the gas-phase dissociative electron attachment e⁻ + TeMe(OtBu) → TeMe⁻ + OtBu was studied in B2GP-PLYP-D3(BJ)//ωB97X-D3(BJ) (remark: not checked against measurements), where its thermochemical onset at 0 K equals 0.65 eV. Within rev-vdW-DF2, the MoF$_5$–F bond-breaking step MoF$_6$* → MoF$_5$* + F* on Si-terminated Mo$_3$Si(110) with 5.9 CH$_3$ nm⁻² preadsorbed (slab area 1.35 × 10⁻¹⁴ cm² per cell) (remark: this method missed its lab check on clean surfaces' barriers; the layer rearranges into a higher form than its reference, and a lower one may exist; DFT didn't follow the whole path) is found to have an activation energy (E$_a$) relative to the adsorbed reactant state of 0.50 eV and a ΔΔE_TS (covered − clean, each vs. gas phase) of 0.31 eV. In–O bond cleavage in In(OH)$_2$(H$_2$O)-OIn(OH)$_2$(H$_2$O) (a cluster model of In$_2$O$_3$) by H$_2$PO$_4$⁻ in aqueous solution (pathway with the entering group first bound to the metal, at 1 M etchant with 3 more explicit waters) was studied in ωB97M-V/SMD//B3LYP-D4 (remark: this method missed its lab check; the change with temperature is unreliable; the metal has fewer neighbors than in many solids, so may react far more easily than its film; the metal may hold too few waters; ωB97M-V's barriers on metals are below measured ones; forms with a further bridge, which can be much lower, were left out), where its log10(k$_{Eyring}$/s⁻¹) per bond at 80 °C with 1 mol/L etchant equals 6.3 and its log10(k$_{Eyring}$/s⁻¹) per bond at 160 °C with 1 mol/L etchant equals 7.4. rutile GeO2 (P42/mnm) with Mo on 2.08% of the Ge sites (7.5×10²⁰ cm⁻³) (periodic array of neutral dopants, at the undoped r2SCAN lattice, no spin-orbit coupling) was studied in TASK on r2SCAN geometries (remark: not checked against measurements), where its calculated mean energy of the third-lowest majority-spin Mo d level in the gap (above the valence band edge) equals 2.83 eV, its calculated bottom of the third-lowest majority-spin Mo d level in the gap (above the valence band edge) equals 2.83 eV, its calculated top of the third-lowest majority-spin Mo d level in the gap (above the valence band edge) equals 2.83 eV, its filling of the third-lowest majority-spin Mo d level in the gap equals 0.0 % and its share on Mo of the third-lowest majority-spin Mo d level in the gap equals 76 %. K dissolved in tetragonal moly disilicide in I4/mmm (rich limits from the elemental reference phases or the onset of spontaneous vacancy formation, neglecting secondary compound phases) was studied in optB86b-vdW on r2SCAN geometries (remark: the same calculation in r2SCAN missed its lab check; may not be converged with the cell's size; this route is in doubt), where its equilibrium activation energy for diffusion by the Si vacancy mechanism, relative to its most stable site (Mo-rich limit) equals 1.86 eV and its equilibrium E$_a$ for Si-vacancy-assisted diffusion from the ground-state site, Si-rich equals 2.55 eV. gaseous Co(acac)(CO) (name: (acetylacetonato)(carbonyl)cobalt) was studied in ωB97M-V//ωB97X-D3(BJ) (remark: spin-contaminated), where its contribution of cobalt 3d atomic orbitals to the molecular orbital holding the excess electron in the relaxed anion equals 67 %, its contribution of cobalt 4s atomic orbitals to the molecular orbital holding the excess electron in the relaxed anion equals 24 % and its rms radius of the added electron's orbital at the anion equilibrium geometry equals 1.4 Å. Within r2SCAN + T-matrix and Boltzmann transport, the point defect Ni$_{\mathrm{B}}$ in cubic boron monoarsenide (charge state +1, free-carrier scattering neglected, defect concentration 1 × 10²⁰ cm⁻³, T = 300 K, RTA) (remark: this method missed its lab check on dopants that give free carriers; rough, as its electronic state depends on the k-points) is found to have a ν at 50% cumulative κ$_L$ of 4.3 THz and a MFP at the 50% point of the phonon thermal conductivity accumulation function of 110 nm. Within r2SCAN+rVV10, the etch step COF2(g) → COF (on 1 Ga and 1 O) + F (on 2 Zn), with the surface's O-Ga and In-O formed (COF2 breaking its C-F bond) on bare amorphous InGaZnO4 (1.16 nm² cell) (remark: one patch of a glass that a learned potential made; the saddle covers only a later part of the step; charges from the smooth valence density) is found to have a transition-state Bader charge summed over all atoms of the incoming gas of -0.20 e. Within DD-r2SCAN, interstitial H in 3C-SiC in F-43m (net spin 1 μB at charge 0 and 0 μB at charge -1, in a metastable form at charge 0) (remark: one charge is never the lowest (negative U); such values missed their lab check) is found to have a vertical luminescence energy for conduction-band electron capture, initial defect charge 0 of 0.92 eV, a vertical photoionization energy for electron emission from charge state -1 of 1.97 eV, a vertical luminescence energy for valence-band hole capture, initial defect charge -1 of 0.63 eV and a vertical photoionisation energy for hole release from charge state 0 of 1.69 eV. The point defect Ag$_{\mathrm{Ge}}$ in germanium (at the measured lattice, charge +1, atom: Ge with 1 Ag at 2.43 Å and 3 Ge at 2.44 Å, 2.4 Å from the defect) was studied in HSE06 ΔSCF on r2SCAN geometries (remark: such values missed their lab check; the ground state's spin is unsure; one k-point can split like atoms by about 0.3 eV; less sure, as charge may have moved towards the hole), where its Ge 2p BE shift vs. pristine crystal equals -0.61 eV. Within r2SCAN on r2SCAN+rVV10 geometries, the reaction Si-O + CH3OH → Si-OCH3 + H-O of one molecule with one Si-O bond in a-SiOCN containing 11 at.% H (Si$_{40}$O$_{40}$N$_{18}$C$_{10}$H$_{14}$ cell) (for one representative 1.6 Å Si–O bond, attacked Si coordinated by 3 O and 1 C, leaving O by 2 Si, Si–O–Si angle 120°) (remark: not checked against measurements; the glass is a bond-switching model) is found to have a reactant complex energy with respect to the isolated molecule and the empty glass of -0.45 eV. Within ωB97X-D3(BJ), gaseous Co(tBu-dad)2 (name: bis(1,4-di-tert-butyl-1,4-diazabutadiene)cobalt) is found to have a ZPE correction of 15.813 eV. a short-circuited SrRuO$_3$(001)/wurtzite GaN(0001)/SrRuO$_3$(001) capacitor with RuO$_2$-terminated electrodes (8 cation planes thick, cubic perovskite SrRuO3 strained to fit the film, single domain, at the interface that the polarization points toward) was studied in r2SCAN+rVV10 (remark: not checked against measurements; an electrode reconstructed; an interface reacted), where its areal density of Ga(film)–O(electrode) contacts equals 10.1 per nm², its shortest distance from a film gallium atom to an electrode oxygen atom equals 1.87 Å, its average contact length d$_{avg}$ from gallium in the film to oxygen in the electrode equals 1.90 Å, its areal density of Ga(film)–Ru(electrode) contacts equals 13.9 per nm², its shortest distance from a film gallium atom to an electrode ruthenium atom equals 2.42 Å and its average contact length d$_{avg}$ from gallium in the film to ruthenium in the electrode equals 2.79 Å. Within TASK on r2SCAN+rVV10 geometries, a short-circuited TaC(111)/ZrO$_2$(001)/TaC(111) capacitor with a polar Pca2_1 film and Ta-terminated electrodes (t$_{FE}$ = 8 cation layers, B1-TaC strained to the FE lattice, abrupt monodomain model, P vs. cubic fluorite) (remark: not checked against measurements) is found to have an electric field in the film perpendicular to the interfaces (positive in the polarisation direction) of 4.7 MV/cm. the reaction MoO2(acac)2* + O* → MoO2(acac)* + CH3C(O)2CHC(CH3)O* on Mo(110) precovered with 4.6 O per nm² (1.75 nm² cell, acac: acetylacetonate) was studied in harmonic transition-state theory on rev-vdW-DF2 (remark: this method missed its lab check on clean surfaces' barriers; the barrier may be too high, as the path starts above the reactants' lowest state; the path may rise further; only an estimate, as no saddle converged; may be too fast, as any rise to the separated fragments isn't counted), where its log10 k$_{fwd}$ (s⁻¹ per site, unit coverages) at 200 °C equals -17.4, its log10 k$_{fwd}$ (s⁻¹ per site, unit coverages) at 300 °C equals -12.0 and its log10 k$_{fwd}$ (s⁻¹ per site, unit coverages) at 400 °C equals -8.2. A Ga atom (bonded to 4 O; 3.43 Å from the defect) at interstitial H (charge -1; as a hydroxyl; nearest metals Ga at 2.5 Å, In at 2.6 Å, Zn at 2.6 Å, Zn at 3.0 Å and In at 3.1 Å) in amorphous In-Ga-Zn oxide (In:Ga:Zn = 3:2:1) was studied in DFT-r2SCAN (remark: not checked against measurements; a learned potential made the glass; it may ionize in a larger cell; metals trap two of the electrons, and in HSE06 such forms are almost never as stable as charge +1; includes a lasting rearrangement of the glass; without the cell's charged background, about 0.2 eV higher per unit of positive charge; with the core hole its sign may differ), where its Ga 1s binding energy shift in the initial-state approximation, relative to the Ga mean in the pristine film equals -0.21 eV and its defect-induced initial-state shift in the Ga 1s binding energy of the same atom equals -0.24 eV. The etch step NF3(g) → F (on 2 Zr) + NF2 (near the surface, with no covalent bond to it) (NF3 breaking its N-F bond) on ZrO$_2$(001) (monoclinic phase, bare surface) (periodic surface cell, 1.07 nm² in area) was studied in r2SCAN+rVV10 (remark: the surface is metastable, as it has a lower form), where its Bader charge of the reacting Zr atom at the transition state equals 2.65 e, its Bader charge of the reacting O atom at the transition state equals -1.29 e, its Bader charge of the reacting N atom at the transition state equals 0.86 e and its Bader charge of the reacting F atom at the transition state equals -0.55 e. The point defect B$_{\mathrm{Ga}}$ in monoclinic ordered Ga$_{0.125}$Al$_{0.875}$N in Cm (chemically ordered alloy, elemental reservoirs (Δμ$_i$ = 0 for all species)) was studied in DFT-HSE06 (remark: not checked against measurements), where its formation energy (charge +1, Fermi level at VBM) equals 0.05 eV. Within PBEsol on HSE06 geometries, substitutional potassium on the zinc site in wurtzite zinc oxide (charge 0, spin 1/2, about Cs symmetry, nucleus: Zn with 4 O at 1.95 to 1.98 Å, 4.67 Å from the atom with the most spin, mean of 2 alike) (remark: another electronic state than HSE06's; the isotropic part lacks core polarization) is found to have an isotropic hyperfine coupling constant of ⁶⁷Zn of -3.12 MHz and an axial component (A∥ − A$_{iso}$)/2 of the ⁶⁷Zn hyperfine tensor of 0.50 MHz. A Si atom (bonded to 1 H at 1.48 Å and 4 O at 1.67 to 1.76 Å; bonded to the added H; 4.7 Å into the amorphous SiO2 from the interface) at interstitial H (charge -1; 4.7 Å into the amorphous SiO2 from the interface) in a stack of m-HfO$_2$(001) on a-SiO$_2$ was studied in r2SCAN ΔSCF on HSE06 geometries (remark: atoms' shifts narrowly missed their lab check; one small model of the interface; the frozen core made Si's shifts 12% too large in test molecules), where its XPS binding-energy shift of Si 2p from the same atom's defect-free value equals -2.21 eV. an antiparallel bilayer of CdI2-type ZnBr2 on HfSe2 in AbC BaC stacking (sites lettered from the bottom, anions in capitals, strained to a common lattice) was studied in rev-vdW-DF2 (remark: not checked against measurements; sensitive to the choice of valence shells), where its E − E(AbC AcB) equals 9.28 meV per unit cell and its interlayer distance between facing atomic planes equals 3.230 Å. COOH adsorbed on Ru(10-15) precovered with 2.2 tmm per nm² (1.35 nm² cell, tmm: trimethylenemethane) was studied in RPBE//rev-vdW-DF2 (remark: the same calculation in rev-vdW-DF2 missed its lab check on clean surfaces; the layer rearranges into a lower form than its reference; the search may have missed a lower arrangement of the layer), where its formation energy w.r.t. H$_2$O(g) + CH$_4$(g) + H$_2$(g) equals 1.69 eV and its ΔΔE_ads vs. clean surface (positive = weaker binding) equals 0.20 eV. Within B3LYP-D4/C-PCM, SiF$_3$-NHSiH$_3$ (silicon nitride cluster model) + HF in water at the first intermediate of Si-N cleavage (6 further explicit waters, etchant at 1 mol/L, associative path; at this point: adduct) is found to have a Si–N(leaving group) distance of 1.707 Å. The band of the rock of NH2 bonded to Hf (one mode per cell) at the reacting site before the step N-HfCl(NH2)2* + NH3 → N-Hf(NH2)3* + HCl (earlier: HfCl4 binds at N-H and loses Cl as HCl, then NH3 replaces the grafted group's Cl with NH2, releasing HCl (twice)) on β-Si$_3$N$_4$(0001) with NH$_2$ and NH coverages of 6.0 and 6.0 nm⁻² (computational cell 1.5 nm² in area) was studied in DFT-PBEsol (remark: not checked against measurements; less sure, as it couples to atoms that were held), where its infrared intensity I$_⊥$ (per cell, field perpendicular to the surface plane) equals 15 km/mol. a 6-atom Ag cluster on bare CoSi$_2$(111), ending in a Si-Co-Si trilayer (most stable structure located, not reacted with the substrate) was studied in r2SCAN+rVV10 (remark: this method missed its lab check), where its −E$_{form}$ per atom of the adsorbed cluster, relative to isolated adatoms (positive = stable) equals -0.30 eV, its energy required to detach a single atom from the cluster onto the bare surface as an isolated adatom equals -0.27 eV, its formation energy per atom with respect to bulk metal equals 0.03 eV, its average energy per atom needed to remove all atoms of the cluster from the surface to vacuum as free atoms equals 3.14 eV, its fragmentation energy into adsorbed clusters of 4 and 2 atoms equals 0.08 eV and its fragmentation energy into adsorbed clusters of 3 and 3 atoms equals 0.24 eV. A surface Si atom (bonded to O and 2 C, and to Cl of the adsorbate; 1.1 Å below the adsorbate-free surface's top heavy atom) beside reacted BCl3 (split into CH3BCl2 (with CH3 from the slab, with no bond to the surface) and Cl (on Si)) on amorphous SiO2 with 2.1 OSiMe3 and 2.1 OH per nm² (coverage 0.69 per nm²) was studied in HSE06 ΔSCF on r2SCAN+rVV10 geometries (remark: its lab check passed, but had no case like this; one small patch, and a learned potential made the glass; the surface is metastable, as it has a lower form; other products may be lower), where its Si 2p3/2 core-level binding energy (CLBE, from the surface's pre-adsorption vacuum level, aligned to one measured peak) equals 106.84 eV and its Si 2p3/2 relative binding energy (substrate line set to zero) equals -1.58 eV. A C$_{\mathrm{S}}$-F$_{\mathrm{S}}$ pair in 2H-molybdenum(IV) sulfide (2H polytype, at the measured lattice, charge -1, Cs symmetry, local vibrational mode: the 2nd highest of 4) was studied in DFT-r2SCAN, where its mode kinetic energy fraction on the defect C equals 0.93, its fraction of the mode's kinetic energy on a Mo atom 1.99 Å from the defect's C atom (larger fraction of 2 such atoms) equals 0.03, its squared amplitude of the normalised mass-weighted eigenvector on a Mo atom 1.99 Å from the defect C, smaller of 2 such values equals 0.02 and its angle of the mode eigenvector to the crystallographic c axis at the defect's carbon atom equals 90 deg. The point defect Bi$_{\mathrm{N}}$ in hexagonal tantalum mononitride in P$\bar{6}$m2 was studied in optB86b-vdW on r2SCAN geometries (remark: not checked against measurements), where its dissolution energy of Bi with bulk Bi and N$_2$ as reference states equals 13.71 eV. the reaction Ti(CH3CH(CH3)O)* → Ti(CH3CH(CH2)O)* + H* on Si/Ti-terminated Ti5Si3(0001) was studied in harmonic transition-state theory on rev-vdW-DF2 (remark: this method missed its lab check on barriers; the program warned about an electronic state), where its decadic logarithm of the forward rate coefficient in s⁻¹ at 200 °C equals 7.6, its decadic logarithm of the forward rate coefficient in s⁻¹ at 300 °C equals 8.4, its decadic logarithm of the forward rate coefficient in s⁻¹ at 400 °C equals 9.0 and its log10 of the site-normalized backward rate constant in s⁻¹ at unit coverages, 300 °C equals -5.1. A N$_{\mathrm{O}}$-Ti$_{\mathrm{Ga}}$ pair in beta-gallia (charge 0, on the O site with 3 Ga at 1.84 to 1.94 Å and the Ga site with 6 O at 1.94 to 2.07 Å, atom: N with 1 Ti at 1.80 Å and 2 Ga at 1.85 Å, part of the defect) was studied in PBEsol ΔSCF on r2SCAN geometries (remark: such values missed their lab check), where its N 1s BE shift referenced to the nitrogen-on-oxygen defect with charge -1 equals 0.42 eV. An F atom (bonded to Mo, and to 2 Hf of the surface) of intact adsorbed MoF6 on clean (001)-oriented monoclinic HfO$_2$ surface (areal coverage of 0.95 per square nanometer) was studied in r2SCAN on r2SCAN+rVV10 geometries (remark: the surface is metastable, as it has a lower form; partly dissociated, with a bond stretched by over 18%; at best metastable, as a reacted form is lower; a bond of the surface opens), where its initial-state Bader charge of F (no core hole) equals -0.74 e, its Bader charge on core-ionised F, counting the hole's positive charge equals -0.03 e and its adsorbate Bader electron gain in the core-hole state (overstates charge transfer) equals 0.19. the C_Ga centre near the interface of Al$_2$O$_3$-capped GaN(0001) (1.3 Å from the Al$_2$O$_3$/Ga-face GaN(0001) interface (interface 1), on the GaN side) was studied in DFT-r2SCAN (remark: one site in one model; a metastable level in HSE06; includes a wider rearrangement of the stack; the same calculation in HSE06 missed its lab check), where its E(-2/-3) − E$_V$, with E$_V$ of GaN equals 2.24 eV.